DFT results

r2SCAN ΔSCF on r2SCAN+rVV10 geometries gives an O atom (in C4H10GaO3; bonded to 2 O) of the adsorbed product of the step O-GaEt2* + O3 → O-GaEt(OOOEt)* (earlier: GaEt3 binds at O-H and loses Et as C2H6) on (101)-oriented α-cristobalite SiO₂ with a single-silanol surface concentration of 4.9 × 10¹⁴ cm⁻² (adsorbate coverage of 0.61 per nm²) (remark: not checked against measurements; the product may have lower forms) an initial-state part of the O 1s shift (relative to O bonded to 2 O in gaseous O3) of -5.18 eV.